{"compound": "Li4CuAsBrCl", "space_group": "Imm2", "method": "PET-OMat-S (machine-learned potential)", "volume per atom [Å³ per atom]": 22.5}
{"compound": "SnSi3", "space_group": "Pmmn", "system": "ε_biax = -2.25% in the (010) plane", "method": "B1WC", "remark": "doubtful", "computed Eg (direct) [eV]": 0.772}
{"compound": "SrK2SiO4", "space_group": "I-42m", "method": "SOGGA11", "remark": "without LO-TO splitting", "ω_max(Γ) [cm^-1]": 856}
{"compound": "Sc2HfLi", "space_group": "P4/mmm", "method": "DFT (PBEsol)", "D(E) averaged from about 0.2 eV below to about 0.2 eV above EF [states/eV per atom]": 1.234, "average vF [10⁵ m/s]": 2.052, "Voigt–Reuss–Hill shear modulus [GPa]": 23.13, "E_VRH [GPa]": 58.40, "elastic tensor component C11 [GPa]": 107.2, "elastic tensor component C12 [GPa]": 13.37}
{"compound": "2H-ScCuO2", "space_group": "P63/mmc", "experimental value": "ScCuO2 (phase not stated): optical gap = 3.3 eV", "method": "SCAN+rVV10", "computed band gap [eV]": 2.60}
{"compound": "Ta2ZrN3", "space_group": "Ima2", "method": "optB88-vdW", "D(E) averaged from about 0.4 eV below to about 0.4 eV above EF [states/eV per atom]": 0.260}
{"compound": "ZnAgCuSiTe4", "space_group": "I-4", "method": "PET-OMat-S (machine-learned potential)", "compression modulus [GPa]": 46}
{"compound": "Sn5GeSi4C2", "space_group": "Cm", "system": "ε_biax = +2% in the (001) plane", "method": "r2SCAN meta-GGA", "strain energy Es [meV atom⁻¹]": 9.918, "mean in-plane stress σ∥ (positive = tensile) [GPa]": 3.507}